r2SCAN+rVV10 gives (dimethylamino)trimethylsilane adsorbed on Cu(100), with half a layer of Cl in fourfold hollows (c(2×2)) (1.01 nm² cell) a d(N_ads–Cl_surf), shortest of 3.16 Å and a net charge of the adsorbed molecule by Bader charge analysis of 0.12 e.